Calculated properties

With DFT-LDA, we obtain for triclinic Ag3NiCo3Ru (P1, no. 1) (P1 ordered phase, 43% dissimilar pairs) (remark: doubtful: it includes the strain energy of another functional's geometry) an E − E(P1 order, 40% unlike pairs) of -1.679 meV/atom.
With r²SCAN, we obtain for a 2D form of Sn3TeSeS4 an a of 6.531 angstrom, a unit-cell edge length b of 11.31 angstrom, an average nearest-neighbor distance ⟨dNN⟩ of 2.621 angstrom and a z_max − z_min of the atomic positions of 3.441 angstrom.